Simulation summary

Formula  System  Method  Remark  Result
the reaction CH2C(CH)N* + O* → CHC(CH)N* + OH* on Mo(111)  -  optB88-vdW//rev-vdW-DF2  the same calculation in rev-vdW-DF2 missed its lab check  reaction barrier referenced to the separately adsorbed reactants 1.59 eV
amorphous form of InGaZnO4  Ga atom (bonded to 5 O; 2.52 Å from the defect) at interstitial H (charge +1; as a hydroxyl; nearest metals Zn at 2.5 Å, Ga at 2.5 Å, In at 2.6 Å, In at 3.4 Å and In at 3.4 Å)  HSE06 on r²SCAN geometries  such values missed their lab check; a learned potential made the glass  gallium-71 quadrupolar coupling C_Q -6.5 MHz
Si  Y at an interstitial site (Y_i), charge 0, spin 3/2, about Td symmetry, nucleus: Si with 4 Si at 2.35 to 2.36 Å, 8.07 Å from the atom with the most spin, mean of 24 alike  PBEsol on HSE06 geometries  the ground state is unsure; probably depends on the cell's size; rough, as it's sensitive to the k-mesh; the isotropic part lacks core polarization  isotropic ²⁹Si hyperfine parameter A_iso -5.05 MHz; axial component b of the ²⁹Si hyperfine tensor (A∥ = a + 2b) -0.07 MHz
Ga1 N1  Ni at an interstitial site (Ni_i), charge +2, spin 1, about C3v symmetry, nucleus: Ga with 4 N at 1.94 to 1.99 Å, 3.79 Å from the atom with the most spin, mean of 3 alike  r²SCAN on HSE06 geometries  -  ⁶⁹Ga quadrupole coupling constant 9.82 MHz; N↑ − N↓ in the atom's Voronoi cell 0.002 electrons
O vacancy near the amorphous Al2O3/amorphous InGaZnO4 interface  5.1 Å into the amorphous InGaZnO4 from interface 1, at a site bonded to 2 Ga + 2 Zn  HISS  one site in one model; shallow levels aren't counted; includes a wider rearrangement of the stack; a lower structure may be missing  stable charge state q for any E_F in the a-InGaZnO4 gap 2 e
beta-SiC  H_i migration, path: the lowest for long-range travel, charge +1  HSE06  not checked against measurements  activation energy for migration 0.57 eV; ΔV_m (> 0 if the migration barrier rises under compression) -0.8 Å³; strain derivative of the migration barrier for biaxial strain in the (001) plane (tensile positive), minimum over orientations -8 meV/%; biaxial strain sensitivity of the activation energy for migration, (001) plane, tension positive, signed maximum over orientations 62 meV/%; lowest (signed) strain coefficient of the migration energy among orientations, under uniaxial tension along [110] -5 meV/%; maximum strain derivative of the migration barrier over orientations, uniaxial stress along [110] (tensile strain positive) 71 meV/%
acetic acid adsorbed on fluorinated monoclinic HfO2(001), with 7.6 bridging F per nm²  coverage 0.95 per nm², intact  r²SCAN+rVV10  one of several forms of this termination; the surface is metastable, as it has a lower form  Bader net charge on the adsorbed molecule or its fragments 0.03 e; VL shift upon adsorption -0.83 eV
non-defect O atom near the interface of a-InGaZnO4 with an a-SiO2 overlayer (interface model 2)  4.2 Å into the amorphous InGaZnO4 from interface 1, total charge +1, reaction: O-H → H on another O, sought towards the channel's middle  HSE06  one path at one site in one model; an end point may not be fully relaxed; more than one step, with one saddle converged; not checked against measurements  activation energy of the forward reaction 0.38 eV; reverse barrier 1.15 eV